When the AgTaS3 (110) surface in Cmcm, #63 (9.9 Å thick) is calculated with DFT-PBE, the ionization energy is 5.58 eV.

We ran optB86b-vdW on a nanosheet of 1T-hafnium disulfide in P-3m1, #164 (2-layer-thick film) and found that its ionization energy is 6.45 eV.